First-principles data

[r2SCAN+rVV10] AlGaTe4Zn (110) surface (I-4, tetragonal), terminated by a half-occupied layer of GaTe2, with Te beneath: outer atoms move out from slab middle (Ga) = -0.46 Å
[r²SCAN] Cu2F6Ga (001) surface (Pnnm, orthorhombic), Cu-terminated, with 2 F beneath: outer atoms move out from slab middle (Cu) = -0.26 Å
[r²SCAN] A15 AuTa3 (100) surface (Pm-3n, cubic), terminated by a half-occupied layer of Ta, with Ta2Au beneath: outer atoms move out from slab middle (Ta) = -0.19 Å
[r²SCAN] As2LaLi3 (0001) surface (P-3m1, trigonal), terminated by a half-occupied layer of Li, with Li and As beneath: outer atoms move out from slab middle (Li) = -0.46 Å
[r²SCAN] NNi3 (10-10) surface (P6322, hexagonal), Ni2N-terminated, with 2 Ni beneath: outer atoms move out from slab middle (Ni) = -0.17 Å, outer atoms move out from slab middle (N) = -0.07 Å
[r2SCAN+rVV10] InSbSe2 (0001) surface (R-3m, rhombohedral), terminated by a half-occupied layer of In, with Se beneath: outer atoms move out from slab middle (In) = -0.05 Å
[r2SCAN+rVV10] B1 CaSe (110) surface, CaSe-terminated, with CaSe beneath: outer atoms move out from slab middle (Ca) = -0.19 Å, outer atoms move out from slab middle (Se) = 0.04 Å
[r²SCAN] marcasite LiO2 (101) surface, O-terminated, with Li beneath: outer atoms move out from slab middle (O) = -0.02 Å
[r2SCAN+rVV10] cubic Br6K2Sn (110) surface (Fm-3m, cubic), terminated by a half-occupied layer of Br, with K2SnBr2 beneath: outer atoms move out from slab middle (Br) = -0.07 Å
[r²SCAN] B2Ni2Tb (11-1) surface (C2/c, monoclinic), Tb-terminated, with Ni beneath: outer atoms move out from slab middle (Tb) = -0.12 Å
[r2SCAN+rVV10] HgTe2Zn (102) surface (I-42d, tetragonal), Te-terminated, with Hg2Zn2Te2 beneath: outer atoms move out from slab middle (Te) = 0.23 Å
[r²SCAN] Al3Fe4Ge (100) surface (P4/mmm, tetragonal), terminated by a half-occupied layer of Fe, with Al3Ge beneath: outer atoms move out from slab middle (Fe) = 0.04 Å
[r²SCAN] BaCuSF (P4/nmm), (101) surface, ending in S over CuF: outer atoms move out from slab middle (S) = -0.18 Å
[r²SCAN] B3CaHO6 (010) surface (Pna21, orthorhombic), OH-terminated, with O beneath: outer atoms move out from slab middle (O) = -0.25 Å, outer atoms move out from slab middle (H) = 0.18 Å
[r²SCAN] B2 CaPd (110) surface, CaPd-terminated, with CaPd beneath: outer atoms move out from slab middle (Ca) = 0.13 Å, outer atoms move out from slab middle (Pd) = -0.24 Å
[r²SCAN] F5KLiY (010) surface (P21/c, monoclinic), Li-terminated, with F, F, K, F, F and F beneath: outer atoms move out from slab middle (Li) = -0.64 Å
[r²SCAN] GaOZr3 (100) surface (Cmcm, orthorhombic), GaOZr3-terminated, with GaOZr3 beneath: outer atoms move out from slab middle (O) = -0.28 Å, outer atoms move out from slab middle (Zr) = -0.15 Å, outer atoms move out from slab middle (Ga) = 0.14 Å
[r²SCAN] BCCl3La3 (10-1) surface (P21/m, monoclinic), Cl-terminated, with Cl and La beneath: outer atoms move out from slab middle (Cl) = 0.10 Å
[r²SCAN] α-MgH2 (P42/mnm), (100) surface, ending in H over Mg: outer atoms move out from slab middle (H) = 0.12 Å
[r²SCAN] HfN6Zr5 (010) surface (C2/m, monoclinic), Zr2N2-terminated, with HfZrN2 beneath: outer atoms move out from slab middle (N) = -0.09 Å, outer atoms move out from slab middle (Zr) = -0.13 Å
[r²SCAN] Au2Ge2Nd (001) surface (I4/mmm, tetragonal), terminated by a half-occupied layer of Au, with Ge beneath: outer atoms move out from slab middle (Au) = -0.69 Å
[r²SCAN] Ba3Sn2 (102) surface (P43212, tetragonal), Ba-terminated, with Ba and 2 Ba beneath: outer atoms move out from slab middle (Ba) = -0.09 Å
[r²SCAN] NASICON-type CdO24P6Zr4 (0001) surface, Zr-terminated, with 3 O beneath: outer atoms move out from slab middle (Zr) = -0.61 Å
[r²SCAN] ThOs2B2 (Fddd), (010) surface, ending in B over ThOs2: outer atoms move out from slab middle (B) = -0.17 Å